Within HISS, the tetragonal In₂GaPSb₂(100) surface (I4̄m2, #119) (8.7 Å film) is found to have a calculated Eg of 1.36 eV. RaSr2Cd6As6 (P-31m) was studied in r²SCAN, where its calculated Eg equals 0.57 eV.